First-principles data

monoclinic HfO2, O_i-Ti_Hf complex, spin-1/2 center with charge +1 and roughly C1 symmetry; DD-PBE0 on HSE06 geometries; spin population summed over all Hf atoms -0.02 electrons; spin population summed over all O atoms 1.03 electrons; spin population summed over all Ti atoms -0.01 electrons